According to DFT (r2SCAN), an O atom (bonded to 3 In and 1 Ga; 3.32 Å from the defect) at an O vacancy (charge +2; the missing O was bonded to 2 In and 1 Zn; nearest metals In at 2.2 Å, In at 2.4 Å, Zn at 2.6 Å, Zn at 3.7 Å and Zn at 3.7 Å) in low-density a-InGaZnO$_4$ (ρ = 5.53 g/cm³) (remark: not checked against measurements; a learned potential made the glass; without the cell's charged background, about 0.2 eV higher per unit of positive charge; with the core hole its sign may differ) has an O 1s binding energy shift in the initial-state approximation, relative to the O mean in the pristine film of 0.38 eV and a change in the atom's initial-state O 1s binding energy on introducing the defect of 0.15 eV.